First-principles data

Task: estimate the r2SCAN+rVV10 result for C22H12S4 (#15).
Answer: electron effective mass along [010] 1.3 mₑ and electron effective mass along the c axis 3.1 mₑ

Q: What does r2SCAN+rVV10 give for Tl3YNp2Se6 (C2/m)?
A: The electron effective mass along the a axis is 0.35 mₑ, the electron effective mass along [010] is 0.38 mₑ and the conduction-band effective mass normal to the (001) plane is 3.6 mₑ.

Task: estimate the r2SCAN+rVV10 result for Sr2UP3 (#12).
Answer: conduction-band effective mass normal to the (001) plane 5.1 mₑ, electron effective mass along the a axis 7.5 mₑ and electron effective mass along [010] 10 mₑ

Q: What does r²SCAN give for lithium strontium germanate (Li2SrGeO4) (#152)?
A: The in-plane (ab) electron effective mass is 0.53 mₑ and the electron effective mass along the c axis is 0.54 mₑ.

Task: estimate the r2SCAN+rVV10 result for KHgAsCl6 (P312).
Answer: in-plane (ab) electron effective mass 0.99 mₑ and electron effective mass along the c axis 1.1 mₑ

Task: estimate the r2SCAN+U result for Sr3YCr2O8 (#1).
Answer: m_e* along [1−10] 0.92 mₑ

Task: estimate the r2SCAN+rVV10 result for SrGa2Br8 (#12).
Answer: m_e* (⊥ bc) 0.33 mₑ, electron effective mass along [010] 0.53 mₑ and electron effective mass along the c axis 0.66 mₑ

Q: What does r²SCAN give for Pb2SnO4 (P42/mbc)?
A: The in-plane (ab) electron effective mass is 0.34 mₑ and the electron effective mass along the c axis is 0.36 mₑ.

Task: estimate the r2SCAN+rVV10 result for Tl2Y2PaSe6 (#12).
Answer: electron effective mass along [010] 2.0 mₑ, effective mass m_n* for electrons 9° away from the a axis 2.4 mₑ and electron effective mass m_e* at 9° from the (001) normal 10 mₑ

Task: estimate the r²SCAN result for Na2LiCdCl5 (#36).
Answer: electron effective mass along the a axis 0.40 mₑ, electron effective mass along the c axis 0.49 mₑ and electron effective mass along [010] 0.50 mₑ

Q: What does r²SCAN give for Cs3CuHg2F9 (#12)?
A: The electron effective mass along [010] is 1.0 mₑ, the effective mass of electrons at an angle of 26° to the crystallographic c axis is 1.5 mₑ and the electron effective mass m_e* at 9° to [101] is 6.4 mₑ.

Q: What does r2SCAN+U+rVV10 give for K3NaV2Cl9 (#12)?
A: The electron effective mass m_e* at 19° to [101] is 4.7 mₑ and the electron effective mass along [010] is 33 mₑ.

Q: What does r2SCAN+rVV10 give for PmHBr2 (R3m)?
A: The in-plane (ab) electron effective mass is 1.7 mₑ and the electron effective mass along the c axis is 1.1 mₑ.

Q: What does r2SCAN+U+rVV10 give for vanadium tetrafluoride (VF4) (#65)?
A: The electron effective mass along the c axis is 15 mₑ, the electron effective mass along [010] is 17 mₑ and the electron effective mass along the a axis is 32 mₑ.

Task: estimate the r2SCAN+rVV10 result for BaGe2Br6 (#12).
Answer: electron effective mass along [010] 0.094 mₑ and electron effective mass along the a axis 4.1 mₑ

Task: estimate the r²SCAN result for LiSrLaF6 (#143).
Answer: electron effective mass along the c axis 25 mₑ

Q: What does r2SCAN+rVV10 give for RbTlCdO2 (#12)?
A: The effective mass m_n* for electrons 3° away from the a axis is 0.38 mₑ, the electron effective mass along [010] is 0.39 mₑ and the electron effective mass m_e* at 3° from the (001) normal is 1.2 mₑ.

Task: estimate the r2SCAN+rVV10 result for Rb2Pb3Br8 (#12).
Answer: electron effective mass along [010] 0.35 mₑ, electron effective mass along the c axis 0.59 mₑ and m_e* (⊥ bc) 1.5 mₑ

Q: What does r2SCAN+rVV10 give for ordered Mg0.2Hg0.4Cd0.4Se (#119)?
A: The in-plane (ab) electron effective mass is 0.078 mₑ and the electron effective mass along the c axis is 0.095 mₑ.

Task: estimate the r2SCAN+U result for CoFeCrO4 (#91).
Answer: in-plane (ab) electron effective mass 7.3 mₑ and electron effective mass along the c axis 7.9 mₑ

Q: What does r²SCAN give for CmCd3P3 (#194)?
A: The in-plane (ab) electron effective mass is 0.31 mₑ and the electron effective mass along the c axis is 46 mₑ.

Task: estimate the r2SCAN+rVV10 result for C16H14CdN6S4 (P-1).
Answer: m_e* at 15° from b 4.8 mₑ and electron effective mass m_e* at 18° from the (001) normal 11 mₑ

Task: estimate the r²SCAN result for potassium silver carbonate (KAgCO3) (#73).
Answer: electron effective mass along the c axis 1.6 mₑ, electron effective mass along [010] 2.6 mₑ and electron effective mass along the a axis 4.9 mₑ

Q: What does r²SCAN give for Si (Cm)?
A: The electron effective mass along [010] is 0.35 mₑ, the effective mass of electrons at an angle of 15° to the crystallographic c axis is 0.54 mₑ and the effective electron mass at 15° to the a* axis is 1.3 mₑ.
Experimentally, Si (phase not stated) has an electron mass of 0.19 m_e (light electrons (smaller of two masses)).

Task: estimate the r2SCAN+rVV10 result for Ba2HOAt (#12).
Answer: effective mass of electrons at an angle of 8° to the crystallographic c axis 0.64 mₑ, effective electron mass at 8° to the a* axis 2.4 mₑ and electron effective mass along [010] 2.6 mₑ

Task: estimate the r2SCAN+rVV10 result for TlSrTbBr6 (#163).
Answer: in-plane (ab) electron effective mass 1.5 mₑ and electron effective mass along the c axis 1.1 mₑ

Q: What does r²SCAN give for 19H-silicon carbide (#156)?
A: The in-plane (ab) electron effective mass is 0.34 mₑ and the electron effective mass along the c axis is 3.6 mₑ.
In the lab, SiC (4H, P63mc) shows an electron mass of 0.42 m_e (in the basal plane, 300 K, average perpendicular to c) and an electron mass of 0.29 m_e (along c, axially averaged analysis, ODCR).

Task: estimate the r²SCAN result for K3(BF4)F2 (#36).
Answer: electron effective mass along [010] 0.61 mₑ, electron effective mass along the c axis 0.62 mₑ and electron effective mass along the a axis 0.64 mₑ

Q: What does r²SCAN give for InF2 (C2/m)?
A: The electron effective mass m_e* at 16° to [101] is 0.45 mₑ, the electron effective mass along [010] is 0.62 mₑ and the electron effective mass m_e* at 15° to [10−1] is 0.75 mₑ.

Task: estimate the r2SCAN+rVV10 result for Rb4BiNp3Te8 (#166).
Answer: in-plane (ab) electron effective mass 0.57 mₑ and electron effective mass along the c axis 1.0 mₑ

Task: estimate the r²SCAN result for BaRu(BO3)2 (#148).
Answer: in-plane (ab) electron effective mass 3.2 mₑ

Q: What does r²SCAN give for Ca2(AsO4)Cl (#57)?
A: The electron effective mass along the c axis is 0.49 mₑ, the electron effective mass along the a axis is 0.51 mₑ and the electron effective mass along [010] is 0.55 mₑ.